DFT results

We ran optB88-vdW on BaGe2F6 [Immm] and found that its formation energy from the elements is -2.8 eV per atom.